Be4Si4SbNAs6 (No. 1) was studied in WC (remark: doubtful: it includes the strain energy of another functional's geometry), where its energy of mixing from Be2Si2NAs3 and Be2Si2SbAs3 in the C2 structure equals 68.86 meV/atom.